crystal  space group  case  theory  remark  electron effective mass [electron masses]  experiment
ZnGeCl6  R-3  on the lattice of ZnSnCl6  WC  -  0.58  -
ZrZnCu2Se4  I-42m  -  r2SCAN  -  0.63  -
LaYCr2O6  R3  at 5 GPa  LDA+U  doubtful  1.11  -
AlAs  -  uniaxial [001] strain of +1.2%  PBE+D3(BJ)  -  0.43  unstrained AlAs (F-43m): electron mass = 0.35 m_e (density-of-states, approximate)